Computed values

Formula	Space group	Theory	Result
Ba2RhZn	P63/mmc, hexagonal	r²SCAN+rVV10	plasma frequency 1.89 eV; rms Fermi velocity 3.46 ×10⁵ m/s; resistivity times mean free path 53.0 ×10⁻¹⁶ Ω m²; lowest plasma frequency 0.93 eV; highest plasma frequency 2.22 eV; resistivity times mean free path along best axis 39.5 ×10⁻¹⁶ Ω m²
Sr2Ga	I4/mmm	r²SCAN+rVV10	plasma frequency 2.93 eV; rms Fermi velocity 5.31 ×10⁵ m/s; resistivity times mean free path 33.3 ×10⁻¹⁶ Ω m²; lowest plasma frequency 2.63 eV; highest plasma frequency 3.08 eV; resistivity times mean free path along best axis 29.6 ×10⁻¹⁶ Ω m²
La3AlO	Cmcm, orthorhombic	r²SCAN+rVV10	plasma frequency 2.25 eV; rms Fermi velocity 2.93 ×10⁵ m/s; resistivity times mean free path 30.3 ×10⁻¹⁶ Ω m²; lowest plasma frequency 1.24 eV; highest plasma frequency 3.14 eV; resistivity times mean free path along best axis 17.0 ×10⁻¹⁶ Ω m²
Sr8PdCu2	C2/m, monoclinic	r²SCAN+rVV10	plasma frequency 1.38 eV; rms Fermi velocity 1.95 ×10⁵ m/s; resistivity times mean free path 55.1 ×10⁻¹⁶ Ω m²; lowest plasma frequency 1.23 eV; highest plasma frequency 1.47 eV; resistivity times mean free path along best axis 50.1 ×10⁻¹⁶ Ω m²
SrF	P4/nmm	r²SCAN+rVV10	plasma frequency 1.31 eV; rms Fermi velocity 2.83 ×10⁵ m/s; resistivity times mean free path 85.8 ×10⁻¹⁶ Ω m²; lowest plasma frequency 0.48 eV; highest plasma frequency 1.56 eV; resistivity times mean free path along best axis 60.8 ×10⁻¹⁶ Ω m²
YbMgNi4	F-43m	r2SCAN	plasma frequency 3.16 eV; rms Fermi velocity 1.94 ×10⁵ m/s; resistivity times mean free path 13.9 ×10⁻¹⁶ Ω m²; spin polarisation of current 29 %
Ba3Sr2Ag	Immm, orthorhombic	r2SCAN	plasma frequency 1.62 eV; rms Fermi velocity 2.20 ×10⁵ m/s; resistivity times mean free path 49.0 ×10⁻¹⁶ Ω m²; lowest plasma frequency 1.60 eV; highest plasma frequency 1.65 eV; resistivity times mean free path along best axis 44.8 ×10⁻¹⁶ Ω m²